- Ag1 Cu1 Ga2 W4 (Pm): PET-OMat-S (machine-learned potential) formation energy 0.17 eV/atom
- PbSnS2 (Amm2): optB88-vdW hole mass (harmonic mean over directions) 0.220 m_e